Computed values

Task: estimate the TPSS result for the neutral C_Al defect in V2AlC MAX phase (32-atom cell).
Answer: density of states within about 0.4 eV of the Fermi level 0.592 states/eV per atom

Task: estimate the LDA result for a neutral Ta vacancy in TaSiC2 (R3m) (28-atom cell).
Answer: density of states within about 0.4 eV of the Fermi level 0.262 states/eV per atom

Task: estimate the PBEsol result for the P_O defect in SrPd3O4 (Pm-3n, cubic) (1 in 16).
Answer: density of states within about 0.4 eV of the Fermi level 0.276 states/eV per atom

Q: What does PBEsol give for TiNbCo4 (F-43m, cubic)?
A: The density of states within about 0.4 eV of the Fermi level is 1.517 states/eV per atom, the spin polarisation near the Fermi level is -6.98 % and the largest spin moment on one atom is 0.262 μB.